First-principles data

Formula, System, Method, Remark, Result
gas-phase abstraction Ti(CH3CH(CH3)O)4 + H → Ti(CH3CH(CH3)O)3(CH3C(CH3)O) + H2, -, PW6B95-D3(BJ)//ωB97X-D3(BJ), the same calculation in ωB97M-V missed its lab check on transition metals' reaction enthalpies, reaction enthalpy at 298 K -64.6 kJ/mol
ligand redistribution BH₂Br(g) + AlH₃(g) → BH₃(g) + AlH₂Br(g), -, r²SCAN-D4//ωB97X-D3(BJ), not checked against measurements, reaction enthalpy at 298 K -72.0 kJ/mol
the gas-phase ligand exchange Mo(CH3)2F4 + Al(CH3)3 → Mo(CH3)3F3 + Al(CH3)2F, -, CCSD(T)//ωB97X-D3(BJ), not checked against measurements, reaction enthalpy at 298 K -82.4 kJ/mol
ligand redistribution IrCl(CO)₃(g) + SiH₂Cl₂(g) → IrH(CO)₃(g) + SiHCl₃(g), -, PBE0-D3(BJ)//ωB97X-D3(BJ), not checked against measurements, reaction enthalpy at 298 K -26.9 kJ/mol
ligand redistribution CoCl₂(g) + Zn(C₂H₅)₂(g) → Co(C₂H₅)Cl(g) + Zn(C₂H₅)Cl(g), -, CCSD(T)//ωB97X-D3(BJ), not checked against measurements, reaction enthalpy at 298 K 5.6 kJ/mol
vapor-phase BCl₃ addition to WOF₄ producing W(BCl₂O)ClF₄, -, PBE0-D3(BJ)//ωB97X-D3(BJ), not checked against measurements, reaction enthalpy at 298 K -55.9 kJ/mol
homogeneous gas-phase protolytic reaction between RhHCl₂ and H₂ producing RhH₂Cl and HCl, -, PW6B95-D3(BJ)//ωB97X-D3(BJ), the same calculation in ωB97M-V missed its lab check on transition metals' reaction enthalpies, reaction enthalpy at 298 K 23.0 kJ/mol
homogeneous gas reaction in which RhH(CO)₃ oxidatively adds HBr to afford RhH₂Br(CO)₃, -, ωB97M-V//ωB97X-D3(BJ), this method missed its lab check on transition metals' reaction enthalpies, reaction enthalpy at 298 K -64.0 kJ/mol; Gibbs energy of reaction at 100 °C and 1 bar -7.7 kJ/mol; Gibbs energy of reaction at 200 °C and 1 bar 8.0 kJ/mol; Gibbs energy of reaction at 300 °C and 1 bar 23.7 kJ/mol; Gibbs energy of reaction at 400 °C and 1 bar 39.4 kJ/mol
ligand redistribution TaH₃Br₂(g) + AlH₃(g) → TaH₄Br(g) + AlH₂Br(g), -, PW6B95-D3(BJ)//ωB97X-D3(BJ), not checked against measurements, reaction enthalpy at 298 K 45.5 kJ/mol
the gas-phase ligand exchange TaH2(CH3)Cl2 + AlH3 → TaH3Cl2 + AlH2(CH3), -, CCSD(T)//ωB97X-D3(BJ), not checked against measurements, reaction enthalpy at 298 K -7.4 kJ/mol
gas-phase reaction Mo(CO)5 + Si(OH)(NH2)3 → MoH(OSi(NH2)3)(CO)5, second reactant: a molecular model of a silanol on nitride; surface modeled: silicon nitride, r²SCAN-D4//ωB97X-D3(BJ), not checked against measurements; the path may end in a higher isomer of the product, reaction enthalpy at 298 K 3.0 kJ/mol
homogeneous gas-phase protolytic reaction between ZrH₂F₂ and H₂ producing ZrH₃F and HF, -, ωB97M-V//ωB97X-D3(BJ), this method missed its lab check on transition metals' reaction enthalpies, reaction enthalpy at 298 K 229.6 kJ/mol; Gibbs energy of reaction at 100 °C and 1 bar 223.3 kJ/mol; Gibbs energy of reaction at 200 °C and 1 bar 221.9 kJ/mol; Gibbs energy of reaction at 300 °C and 1 bar 220.5 kJ/mol; Gibbs energy of reaction at 400 °C and 1 bar 219.2 kJ/mol
homogeneous gas-phase protolytic reaction between BI(CH₃)₂ and HI producing BI₂CH₃ and CH₄, -, PW6B95-D3(BJ)//ωB97X-D3(BJ), -, reaction enthalpy at 298 K -53.5 kJ/mol
homogeneous gas-phase protolytic reaction between Al(CH₃)₃ and CH₃CH₂OH producing Al(CH₃CH₂O)(CH₃)₂ and CH₄, -, PW6B95-D3(BJ)//ωB97X-D3(BJ), -, reaction enthalpy at 298 K -148.4 kJ/mol
the gas-phase abstraction Rh(EtCp)(CO)2 + H → Rh(cyclo[C(CH2CH2)CHCHCHCH])(CO)2 + H2, -, ωB97M-V//ωB97X-D3(BJ), this method missed its lab check on transition metals' reaction enthalpies, reaction enthalpy at 298 K -8.0 kJ/mol; Gibbs energy of reaction at 100 °C and 1 bar -17.7 kJ/mol; Gibbs energy of reaction at 200 °C and 1 bar -20.8 kJ/mol; Gibbs energy of reaction at 300 °C and 1 bar -24.0 kJ/mol; Gibbs energy of reaction at 400 °C and 1 bar -27.4 kJ/mol
homogeneous gas-phase protolytic reaction between SiH₂ClCH₃ and H₂ producing SiH₃Cl and CH₄, -, PBE0-D3(BJ)//ωB97X-D3(BJ), -, reaction enthalpy at 298 K -5.3 kJ/mol